DFT results

With r2SCAN+U, we obtain for triclinic Ba6Cm2Mo3O18 (P-1, no. 2) (remark: the magnetic order is undecided) a largest atomic magnetic moment of 6.23 Bohr magnetons.